DFT results

formula; space group; theory; remark; bulk modulus [GPa]
K4Sn3Si9P12; Pm; PET-OMAD-S (machine-learned potential); -; 17
monoclinic InScGaAlO6; Cm, no. 8; MACE-MPA-0 (machine-learned potential); -; 141
orthorhombic Ni2AlSb; Pmm2, no. 25; DFT (PBE); -; 118
rhombohedral ScAl3O6; R3, no. 146; MACE-MPA-0+D3(BJ) (machine-learned potential); -; 212
monoclinic Al7InN4P4; Cm, no. 8; PET-OMat-S (machine-learned potential); -; 114
rhombohedral ScIn2GaO6; R3, no. 146; SevenNet-0 (machine-learned potential); -; 163
FeSO4F; C2/c; SevenNet-0 (machine-learned potential); not the ground state; 42
hexagonal InCu2Sb; P-6m2, no. 187; PET-OMat-S (machine-learned potential); -; 81
trigonal TaNbSi; P3m1, no. 156; DFT (PBE); -; 161
monoclinic YTaO4; P21, no. 4; MACE-MPA-0+D3(BJ) (machine-learned potential); -; 157
rhombohedral ZnSnO3; R32, no. 155; DFT (LDA); -; 184
HfCoNiSi2; I-4m2; MACE-MPA-0 (machine-learned potential); -; 173
monoclinic Zr3Ti3V2C4N4; P2/m, no. 10; MACE-MPA-0 (machine-learned potential); -; 259
orthorhombic In2Ga3Sb5; Imm2, no. 44; DFT (PBEsol); -; 47
tetragonal Si2SnGe; P-4m2, no. 115; DFT (PBE); -; 62
tetragonal Cd2SeS; P4/mmm, no. 123; DFT (PBEsol); -; 79